Compound; Case; Method; Remark; Eth (thermochemical, 0 K) [eV]
gas-phase ion-pair formation e⁻ + CF3CH=CHCF3 → CF3CHCH⁻ + CF3⁺ + e⁻; parent molecule: (E)-1,1,1,4,4,4-hexafluoro-2-butene; ωB97M-V//ωB97X-D3(BJ); not checked against measurements; 11.96
dissociation of an isolated MnOF2 molecule into MnOF and F⁻ upon capture of a free electron; -; r2SCAN-D4//ωB97X-D3(BJ); "not checked against measurements; the double hybrid and the other functionals disagree"; 1.50
gas-phase EI fragmentation CrI2 + e⁻ → [CrI]⁺ + I + 2e⁻; -; B2GP-PLYP-D3(BJ)//ωB97X-D3(BJ); "not checked against measurements; includes a large, rough spin-orbit shift"; 10.41
the gas-phase dissociative electron attachment e⁻ + MeCH=NH → CH2CHNH + H⁻; parent molecule: ethanimine; PBE0-D3(BJ)//ωB97X-D3(BJ); not checked against measurements; 3.15
dissociative electron ionisation of an isolated RuS2 molecule giving neutral RuS, S⁺ and 2 outgoing electrons; -; B2GP-PLYP-D3(BJ)//ωB97X-D3(BJ); "not checked against measurements; a ground state's spin is unsure"; 14.22
dissociative electron ionisation of an isolated SiClI2 molecule giving neutral SiI2, Cl⁺ and 2 outgoing electrons; -; ωB97M-V//ωB97X-D3(BJ); not checked against measurements; 15.86
the gas-phase dissociative ionization e⁻ + WF5(NEtMe) → WF5 + NEtMe⁺ (rearranged) + 2 e⁻; -; r2SCAN-D4//ωB97X-D3(BJ); not checked against measurements; 8.62
gas-phase ion-pair formation e⁻ + Al(iBu) → Al⁺ + iBu⁻ + e⁻; -; PBE0-D3(BJ)//ωB97X-D3(BJ); not checked against measurements; 8.85
gas-phase dissociative ionization e⁻ + InMe(tBu) → In(tBu)⁺ + CH3 + 2 e⁻; -; B2GP-PLYP-D3(BJ)//ωB97X-D3(BJ); not checked against measurements; 7.42
gas-phase dissociative ionization e⁻ + SnMe2Br → SnMe2⁺ + Br + 2 e⁻; -; PBE0-D3(BJ)//ωB97X-D3(BJ); not checked against measurements; 10.13
gas-phase EI fragmentation BClI2 + e⁻ → [BI2]⁺ + Cl + 2e⁻; -; PBE0-D3(BJ)//ωB97X-D3(BJ); not checked against measurements; 11.78
AlCl⁻ formation through loss of neutral NCO in DEA to gaseous AlCl(NCO); -; r2SCAN-D4//ωB97X-D3(BJ); not checked against measurements; 3.07
dissociative attachment process e + MgBr(OH) → Br + Mg(OH)⁻ in the gas phase; -; CCSD(T)//ωB97X-D3(BJ); not checked against measurements; 3.02
dissociation of an isolated C2F3I molecule into CFICF and F⁻ upon capture of a free electron; parent molecule: trifluoroiodoethylene; PBE0-D3(BJ)//ωB97X-D3(BJ); not checked against measurements; 2.07
the gas-phase dissociative electron attachment e⁻ + OsOCl2 → OsOCl + Cl⁻; -; CCSD(T)//ωB97X-D3(BJ); "not checked against measurements; some of this molecule's thresholds have a large triples correction; includes a large, rough spin-orbit shift"; 0.14
gas-phase dissociative electron attachment e⁻ + InMeCl2 → InMeCl⁻ + Cl; -; PBE0-D3(BJ)//ωB97X-D3(BJ); not checked against measurements; 1.87
the gas-phase dissociative electron attachment e⁻ + Bi(NMe2)3 → Bi(NMe2)2⁻ + NMe2; -; ωB97M-V//ωB97X-D3(BJ); not checked against measurements; 0.58
gas-phase dissociative ionization e⁻ + CuMe → Cu⁺ + CH3 + 2 e⁻; -; r2SCAN-D4//ωB97X-D3(BJ); not checked against measurements; 10.70
electron-induced heterolysis HfO(OH)2 → HfO(OH)⁺ + OH⁻ in the gas phase; -; B2GP-PLYP-D3(BJ)//ωB97X-D3(BJ); not checked against measurements; 10.65
gas-phase dissociative ionization e⁻ + MoCl2(OMe) → MoCl2⁺ + OCH3 + 2 e⁻; -; B2GP-PLYP-D3(BJ)//ωB97X-D3(BJ); not checked against measurements; 12.53
gas-phase reaction e + GaCl(NH2) → NH2⁺ + GaCl + 2e; -; PBE0-D3(BJ)//ωB97X-D3(BJ); not checked against measurements; 12.46
gas-phase dissociative electron attachment e⁻ + Ru(CO)(CNMe) → Ru(CNMe)⁻ + CO; CNMe: methyl isocyanide; CCSD(T)//ωB97X-D3(BJ); "not checked against measurements; some of this molecule's thresholds have a large triples correction; a ground state's spin is unsure; spin-contaminated"; 0.98
dipolar dissociation (DD) channel e⁻ + CrOBr3 → O⁻ + [CrBr3]⁺ + e⁻ (gas phase); -; CCSD(T)//ωB97X-D3(BJ); "not checked against measurements; some of this molecule's thresholds have a large triples correction; a ground state's spin is unsure"; 12.74
gas-phase ion-pair formation e⁻ + AuMe(PH3) → AuMe⁻ + PH3⁺ + e⁻; -; CCSD(T)//ωB97X-D3(BJ); not checked against measurements; 10.62
the gas-phase dissociative ionization e⁻ + WF6(NMe3) → WF5(NMe3)⁺ + F + 2 e⁻; -; ωB97M-V//ωB97X-D3(BJ); not checked against measurements; 11.59
gas-phase dissociative electron attachment e⁻ + La(OMe)2 → La(OMe) + OCH3⁻; -; r2SCAN-D4//ωB97X-D3(BJ); not checked against measurements; 3.12
gas-phase dissociative electron attachment e⁻ + nPr → C3H6 + H⁻; parent molecule: propyl radical; ωB97M-V//ωB97X-D3(BJ); not checked against measurements; 0.63
the gas-phase dissociative electron attachment e⁻ + MoOS → MoS⁻ + O; -; r2SCAN-D4//ωB97X-D3(BJ); not checked against measurements; 4.84
gas-phase EI fragmentation GeF(OH)3 + e⁻ → [Ge(OH)3]⁺ + F + 2e⁻; -; CCSD(T)//ωB97X-D3(BJ); not checked against measurements; 13.23
the gas-phase dissociative electron attachment e⁻ + IrCp(CO)(N2) → IrCp(CO)⁻ + N2; -; PBE0-D3(BJ)//ωB97X-D3(BJ); not checked against measurements; -0.06
gas-phase dissociative ionization e⁻ + TeEtCl → TeEt + Cl⁺ + 2 e⁻; -; B2GP-PLYP-D3(BJ)//ωB97X-D3(BJ); not checked against measurements; 15.49
electron-impact fragmentation of MoO2HCl gas into a rearranged Mo(O)HCl⁺ cation and the atomic anion O⁻; -; ωB97M-V//ωB97X-D3(BJ); "not checked against measurements; unsure, as CCSD(T) disagrees"; 13.03